First-principles data

## AlBGa2P4 in P3m1
PBEsol results
remark: without LO-TO splitting
ω_max(Γ): 688 cm^-1